Task: estimate the ωB97X-D3(BJ) result for an intermediate of the gas-phase ligand exchange MoH(O)2Br + AlH3 → MoH2(O)2 + AlH2Br (singlet, whose only reacting bonds are the old Mo-Br and the new Mo-H).
Answer: distance between the Al and Br atoms that become bonded in the reaction 5.06 Å and Mayer bond order of the Al–Br bond formed in the reaction 0.00